First-principles data

fluorosilicate glass (SiOF) with 7% F (modelled as Si36F8O68), one Cl2 molecule, at one cell's bottleneck, in a ring of 9 Si and 9 O atoms, centred 2.36 Å from the nearest atom of the undisturbed glass, closest contact Cl to O 2.72 Å
functional: r2SCAN+rVV10
remark: the glass is a bond-switching model
jump distance: 4.1 Å
net displacement of the most displaced host atom in the barrier-crossing event: 1.0 Å
migration energy E_m for that individual jump from its shallower side, computed with coarser settings: 0.23 eV
single-hop migration barrier from the deeper site (coarser settings): 1.42 eV

Si40O40N18C10H14 model of amorphous SiOCN with 11 at.% hydrogen, one N2 molecule, at one cell's bottleneck, in a ring of 9 Si, 2 C, 4 N and 3 O atoms, centred 1.93 Å from the nearest atom of the undisturbed glass, closest contact N to H 2.42 Å
functional: r2SCAN+rVV10
remark: the glass is a bond-switching model; for the intact gas, which may also react with the glass
jump distance: 8.8 Å
net displacement of the most displaced host atom in the barrier-crossing event: 0.2 Å
migration energy E_m for that individual jump from its shallower side, computed with coarser settings: 1.12 eV
single-hop migration barrier from the deeper site (coarser settings): 1.42 eV

SiO2 glass, one CO molecule, at one cell's bottleneck, in a ring of 7 Si and 7 O atoms, centred 2.09 Å from the nearest atom of the undisturbed glass, closest contact C to O 2.57 Å
functional: r2SCAN+rVV10
remark: a learned potential made the glass
jump distance: 5.4 Å
net displacement of the most displaced host atom in the barrier-crossing event: 0.3 Å
migration energy E_m for that individual jump from its shallower side, computed with coarser settings: 0.64 eV
single-hop migration barrier from the deeper site (coarser settings): 0.84 eV

phosphosilicate glass with one P to eight Si (modelled as Si32P4O74), one H2O molecule, at one cell's bottleneck, in a ring of 9 Si, 2 P and 11 O atoms, centred 1.54 Å from the nearest atom of the undisturbed glass, closest contact H to O 1.61 Å
functional: r2SCAN+rVV10
remark: the glass is a bond-switching model
jump distance: 3.7 Å
net displacement of the most displaced host atom in the barrier-crossing event: 0.6 Å
migration energy E_m for that individual jump from its shallower side, computed with coarser settings: 0.61 eV
single-hop migration barrier from the deeper site (coarser settings): 0.75 eV

CH2-bridged OSG (SiCOH) with CH2 at 25% of the bridging sites (modeled as Si32C16O48H32), one Ne atom, at one cell's bottleneck, in a ring of 8 Si, 2 C and 6 O atoms, centred 2.15 Å from the nearest atom of the undisturbed glass, closest contact Ne to H 2.24 Å
functional: r2SCAN+rVV10
remark: the glass is a bond-switching model
jump distance: 5.4 Å
net displacement of the most displaced host atom in the barrier-crossing event: 0.1 Å
migration energy E_m for that individual jump from its shallower side, computed with coarser settings: 0.41 eV
single-hop migration barrier from the deeper site (coarser settings): 0.43 eV

BPSG with an atomic ratio B:P:Si = 3:2:14 (modeled as Si28B6P4O75), one Cl2 molecule, at one cell's bottleneck, in a ring of 8 Si, 1 P and 9 O atoms, centred 2.29 Å from the nearest atom of the undisturbed glass, closest contact Cl to O 2.68 Å
functional: r2SCAN+rVV10
remark: the glass is a bond-switching model; bonds of the glass change; a lower path may be missing
jump distance: 3.1 Å
net displacement of the most displaced host atom in the barrier-crossing event: 0.5 Å
migration energy E_m for that individual jump from its shallower side, computed with coarser settings: 0.36 eV
single-hop migration barrier from the deeper site (coarser settings): 0.71 eV

carbon-doped oxide (SiCOH) with two CH3 for every three Si (amorphous Si27C18O45H54 model), one Ar atom, at one cell's bottleneck, centred 1.71 Å from the nearest atom of the undisturbed glass, closest contact Ar to H 2.58 Å
functional: r2SCAN+rVV10
remark: the glass is a bond-switching model
jump distance: 5.0 Å
net displacement of the most displaced host atom in the barrier-crossing event: 0.5 Å
migration energy E_m for that individual jump from its shallower side, computed with coarser settings: 0.11 eV
single-hop migration barrier from the deeper site (coarser settings): 0.17 eV

hydrogenated a-SiC containing 42 atom % H (Si40C44H60 supercell), one CO2 molecule, at one cell's bottleneck, centred 1.48 Å from the nearest atom of the undisturbed glass, closest contact C to H 2.00 Å
functional: r2SCAN+rVV10
remark: the glass is a bond-switching model; for the intact gas, which may also react with the glass
jump distance: 7.7 Å
net displacement of the most displaced host atom in the barrier-crossing event: 0.8 Å
migration energy E_m for that individual jump from its shallower side, computed with coarser settings: 0.80 eV
single-hop migration barrier from the deeper site (coarser settings): 1.21 eV